DFT results

Crystal; Method; Remark; BDE at 0 K [eV]
splitting of a free IrFCl molecule into neutral IrF and Cl fragments; B2GP-PLYP-D3(BJ)//ωB97X-D3(BJ); "not checked against measurements; includes a large, rough spin-orbit shift"; 4.06
splitting of a free AlH2(OSiH3) molecule into neutral AlH(OSiH3) and H fragments; CCSD(T)//ωB97X-D3(BJ); not checked against measurements; 3.60
bond scission in a free W(NH2) molecule yielding W and NH2; ωB97M-V//ωB97X-D3(BJ); "not checked against measurements; includes a large, rough spin-orbit shift; a ground state's spin is unsure"; 3.97
splitting of a free WF3Cl molecule into neutral WF3 and Cl fragments; B2GP-PLYP-D3(BJ)//ωB97X-D3(BJ); "not checked against measurements; a ground state's spin is unsure"; 3.89